Simulation summary

SiGeP2Br2 (space group C2) / rev-vdW-DF2 (remark: doubtful: the cell and its end members may not have kept one structure) / energy of mixing from SiPBr and GePBr in the Ima2 structure: -29.81 meV/atom